DFT results

[DFT-r2SCAN] ordered BaMg0.5Zn0.5 (space group P4/mmm, tetragonal): resistivity times mean free path along worst axis = 26.7 ×10⁻¹⁶ Ω m²